Computed values

Formula, System, Theory, Remark, Result
a-Si3N4 with an areal density of 4.3 per nm² for NH2 and 4.3 per nm² for NH, "reaction W(CO)6 → W(CO)5* + CO, supercell area of 1.16 nm²", r2SCAN+rVV10, one patch of a glass that a learned potential made; the slab has a lower form, partial charge of the reacting N atom at the transition state from Bader analysis -1.53 e; partial charge of the reacting W atom at the transition state from Bader analysis 1.67 e; partial charge of the reacting C atom at the transition state from Bader analysis 1.07 e
gas-phase reaction TiEt4 + HF → TiEt3F + C2H6, -, transition-state theory on CCSD(T)//ωB97M-V, not checked against measurements; the reactants first form a complex; the barrier from the reactants' complex may be much higher, "log10(k_obs/s⁻¹) under pseudo-first-order conditions, 100 Pa co-reactant, 200 °C 2.7; log10(k_obs/s⁻¹) under pseudo-first-order conditions, 100 Pa co-reactant, 300 °C 2.6; log10(k_obs/s⁻¹) under pseudo-first-order conditions, 100 Pa co-reactant, 400 °C 2.5"